{"compound": "Na₂TeO₂F₄", "space_group": "P4₂/mnm", "method": "HSE06", "calculated band gap [eV]": 4.7}
{"compound": "MoO2", "space_group": "Pbcn", "method": "HSE06", "calculated band gap [eV]": 0.0}